First-principles data

1. MgScAlSe4 (Imma): r²SCAN density ρ 4.20 g/cm3, formation energy ΔE_cp relative to the most competing phases 43 meV per atom, E_coh 4.24 eV atom⁻¹